DFT results

crystal & space group & system & functional & result \\
\hline
monoclinic ordered GeS$_{0.5}$Se$_{1.5}$ & C2 & biaxially strained by +2% in the (100) plane & SevenNet-0 (machine-learned potential) & energy relative to the unstrained cell 0.861 meV/atom; mean in-plane stress, positive in tension 0.241 GPa \\
cubic CsRbTeI$_{6}$ & F$\bar{4}$3m & +3% axial strain in the [001] direction & PBEsol & energy relative to the unstrained cell 1.333 meV/atom; uniaxial stress, positive in tension 0.351 GPa \\
orthorhombic PdNi$_{6}$In$_{5}$ & Imm2 & biaxially strained by -1% in the (001) plane & SevenNet-l3i5 (machine-learned potential) & energy relative to the unstrained cell 1.586 meV/atom; mean in-plane stress, positive in tension -1.481 GPa \\
orthorhombic SnGeSi & Imm2 & +1% axial strain in the [100] direction & r²SCAN & energy relative to the unstrained cell 0.816 meV/atom; uniaxial stress, positive in tension 1.092 GPa \\
monoclinic CuAlCl$_{2}$Br$_{2}$ & Cm & -2% axial strain in the [010] direction & PBE+D3(BJ) & energy relative to the unstrained cell 2.211 meV/atom; uniaxial stress, positive in tension -1.494 GPa \\
rock-salt PbSe & Fm-3m & +1.6% uniaxial strain along [110], other dimensions held & PBEsol & energy relative to the unstrained cell 1.988 meV/atom; uniaxial stress, positive in tension 1.419 GPa \\
Cd2Zn4S3Te3 & Cm & +3% biaxial strain in the (001) plane & MACE-MPA-0 (machine-learned potential) & energy relative to the unstrained cell 9.076 meV/atom; mean in-plane stress, positive in tension 1.787 GPa \\
trigonal ordered Al$_{0.25}$Ga$_{0.75}$N & P3m1 & under uniaxial strain of -2.25% in the [11$\bar{2}$0] direction, other dimensions fixed & PET-OMAD-S (machine-learned potential) & energy relative to the unstrained cell 6.167 meV/atom; uniaxial stress, positive in tension -7.941 GPa \\